Computed values

Compound, System, Theory, Remark, Result
Pt at the coincidence interface of Mo(110) with TiN(001), "one solute atom per 0.84 nm², matched at 12:10 surface cells, rotated by 26.2°, TiN strained by -1.9% and -4.1%", r2SCAN, "not checked against measurements; an idealized interface, with no sites tried inside the TiN; the fracture surfaces are metastable", "surface segregation energy E_seg^surf relative to substitution in bulk Mo, solute on the Mo fracture surface (negative if bound) -1.93 eV"
As at the Σ5 (310)[001] symmetric tilt grain boundary in bcc Mo, one solute atom per 0.78 nm², r2SCAN, not checked against measurements, "solute segregation energy at the as-cleaved fracture surface, no redistribution to more stable sites, relative to a substitutional site in bulk Mo (negative means attraction to the surface) -3.12 eV"